GGA-PBEsol gives BaCa3Zn2N2Sb2 (Pm) a formation energy referenced to the P21/m phases of Ca2ZnNSb and Ba2ZnNSb of 10.11 meV/atom.